First-principles data

1. reaction SiN(CH3)2* + H* → HN(CH3)2* + Si* on Si-terminated C49-TiSi2(021) (axes a < c < b): rev-vdW-DF2 (remark: the saddle is only one stage's, and another may be higher; DFT didn't follow the whole path) N-Si distance in the transition state (breaking bond) 2.90 Å, N-H distance in the transition state (forming bond) 1.02 Å, magnitude of the transition state's imaginary frequency (rigid slab) 105 cm-1, net Bader charge on the adsorbate in the transition state -0.06 e, zero-point correction to the forward barrier 0.12 eV
2. SiHN(CH3)2(a) → N(CH3)2(a) + SiH(a) at the Si-terminated TaSi2(10-12) surface: rev-vdW-DF2 N-Si distance in the transition state (breaking bond) 2.46 Å, magnitude of the transition state's imaginary frequency (rigid slab) 95 cm-1, net Bader charge on the adsorbate in the transition state -0.76 e, zero-point correction to the forward barrier -0.04 eV
3. the reaction SiF2N(CH3)2* → N(CH3)2* + SiF2* on Ni/Si-terminated NiSi(111): rev-vdW-DF2 N-Si distance in the transition state (breaking bond) 2.92 Å, magnitude of the transition state's imaginary frequency (rigid slab) 68 cm-1, net Bader charge on the adsorbate in the transition state -0.61 e, zero-point correction to the forward barrier -0.06 eV